Calculated properties

α-cristobalite SiO2(101) with 4.9 single silanols per nm², band of the bend of OH bonded to Si (mixed with the Si-O stretch of OH bonded to Si; motion of the slab's own bonds; the lower in wavenumber of 2 such; 2 modes per cell) at the reacting site before the step O-HfCl3* + Me2NNH2 → O-HfCl2(NHNMe2)* + HCl (earlier: HfCl4 binds at O-H and loses Cl as HCl), 1.6 nm² cell by r²SCAN+rVV10 (remark: less sure, as it couples to atoms that were held) -> relative contribution of the named vibration to the band 62 %